r2SCAN predicts that Al$_{3}$CuLa$_{3}$Pd$_{2}$ (P-62m) has a formation energy of -0.70 eV/atom.

r2SCAN+rVV10+SOC gives Mg2Hg4SeS5 (P1) a formation energy of -0.72 eV/atom.

PBEsol gives AuCsSe$_{2}$Zn (Cmme) a formation energy of -0.72 eV/atom.

WC gives C$_{3}$N$_{3}$Ti$_{4}$V$_{2}$ (P3m1) (remark: doubtful: it includes the strain energy of another functional's geometry) a formation energy of -1.29 eV/atom.

r2SCAN predicts that LaZr$_{8}$ (I4/mmm) has a formation energy of 0.11 eV/atom.

PBEsol gives Ag$_{2}$As$_{2}$AuK$_{3}$ (C2/m) a formation energy of -0.38 eV/atom.

PET-OMAD-S (machine-learned potential) predicts that Pb3CdS2Te2 (Pm) has a formation energy of -0.41 eV/atom.

r2SCAN+D3(BJ)+SOC gives Al$_{2}$La$_{3}$ (P4/mbm) a formation energy of -0.29 eV/atom.

LDA gives Nb2CrMn (Fm-3m) (remark: doubtful: it includes the strain energy of another functional's geometry) a formation energy of -0.01 eV/atom.

r2SCAN predicts that PbSnSSe (R-3m) has a formation energy of -0.54 eV/atom.

optB88-vdW predicts that Bi$_{6}$LaY$_{5}$ (C2/m) (remark: doubtful: it includes the strain energy of another functional's geometry) has a formation energy of -0.98 eV/atom.

PBEsol predicts that As$_{3}$Fe$_{2}$Ti$_{4}$ (Amm2) has a formation energy of -0.80 eV/atom.